Computed values

Q: What does SevenNet-l3i5 (machine-learned potential) give for InAl4PAs4 (R3m) (remark: without LO-TO splitting)?
A: The highest Γ-point phonon frequency is 400 cm⁻¹.

Q: What does DFT-LDA give for SrNiF₆ (R3̄m, No. 166) (at p = 16 GPa) (remark: without LO-TO splitting)?
A: The highest Γ-point phonon frequency is 718 cm⁻¹.